compound & space group & experiment & functional & remark & enthalpy of formation [eV per atom] \\
\hline
Zn2PSb3 & Cmc21 & - & r2SCAN & - & 0.02 \\
Ir$_4$RuSc$_6$ & Immm & - & BEEF-vdW & - & -0.87 \\
TiZrAg$_2$Y$_2$S$_8$ & C2/m & - & WC & doubtful: it includes the strain energy of another functional's geometry & -1.41 \\
HfCu$_2$BaSe$_4$ & I222 & - & r²SCAN+SOC & doubtful: it includes the strain energy of another functional's geometry & -1.16 \\
magnesium metagermanate & P2$_1$/m & MgGeO3 (phase not stated): formation enthalpy = -1208.3 kJ/mol (298 K) & r²SCAN+D3(BJ) & - & -2.37 \\
Ba2Bi2S5 & C2/m & - & PBEsol & - & -1.16 \\
Tl$_3$NaBr$_4$ & Cmmm & - & r²SCAN+rVV10 & doubtful: it includes the strain energy of another functional's geometry & -1.28 \\
Cd4FeOSe4 & I-4 & - & PBEsol & - & -0.50 \\
Zr4Pt4SiGe3 & Pm & - & PBEsol & - & -1.11 \\
dihafnium nitride & P$\bar{3}$m1 & - & OFR2 & doubtful: it includes the strain energy of another functional's geometry & -1.42 \\
Ba2InO4 & I4/mmm & - & LDA & - & -2.48 \\
SnIrSc & P$\bar{6}$2m & - & BEEF-vdW & doubtful: it includes the strain energy of another functional's geometry & -0.76 \\
GaNiTlF$_6$ & P312 & - & r²SCAN+rVV10 & doubtful: it includes the strain energy of another functional's geometry & -2.49 \\
Mg$_2$SbAsSe$_6$ & R3 & - & rev-vdW-DF2 & - & -0.49 \\
Mg2SeTe & R-3m & - & MACE-MPA-0 (machine-learned potential) & - & -1.01 \\
Cd$_3$MgS$_2$Te$_2$ & Cm & - & HSE06 & - & -0.81 \\